DFT results

Crystal	Space group	Theory	Result
rubidium silver copper bromide (RbAg$_{2}$CuBr$_{4}$)	#31	r2SCAN+rVV10	nearest neighbours (Cu–Br) 2.41 Å; nearest neighbours (Ag–Br) 2.69 Å; nearest neighbours (Rb–Br) 3.29 Å
tantalum vanadium iridium germanide (TaVIr$_{2}$Ge$_{2}$)	#6	HSE06	computed least direct gap 1.46 eV; computed band gap with spin-orbit coupling 1.20 eV; computed least direct gap with spin-orbit coupling 1.44 eV
Y$_{4}$CTe$_{3}$	#65	r2SCAN+rVV10	mean interband ε2 from 800 to 2500 nm 10
HfPt$_{4}$Zn$_{2}$Ga intermetallic	#123	r2SCAN	permittivity at 633 nm (ε1) 0.88; permittivity at 633 nm (ε2) 18